Computed values

formula  symmetry  case  functional  remark  result
trigonal HgBe2STe2  P3m1  -  PBE  -  lowest optical phonon at the zone centre (negative if imaginary) 25.83 cm⁻¹
orthorhombic Ba2TiSnO6  Amm2  +1.6% uniaxial strain along [100]  rigid-ion Morse (force field)  doubtful  energy relative to the unstrained cell 1.840 meV/atom; uniaxial stress, positive in tension 2.680 GPa
SrZrO3  Pnma  -2% uniaxial strain along [010]  LDA  doubtful  hole mass (harmonic mean over directions) 3.673 m_e
cubic TiNbCo4  F-43m  -  PET-OMat-S (machine-learned potential)  -  shear modulus (Hill average) 105.0 GPa; Young's modulus (Hill average) 267.2 GPa; elastic constant C11 310.8 GPa; elastic constant C12 138.4 GPa; elastic constant C44 119.8 GPa
trigonal ordered Ga0.5Al0.5N  P3m1  on the lattice of InAlN2  PBEsol  -  hole mass (harmonic mean over directions) 0.486 m_e
anatase TiO2  I41/amd  -3% biaxial strain in the (110) plane  LDA  -  lowest optical phonon at the zone centre (negative if imaginary) 129.3 cm⁻¹
orthorhombic ordered Sn0.5Ge0.5O  Pnma  -  HSE06@PBE  -  calculated band gap 2.77 eV
monoclinic La5ScO9  Cm  -  r²SCAN  doubtful  hole mass (harmonic mean over directions) 1.997 m_e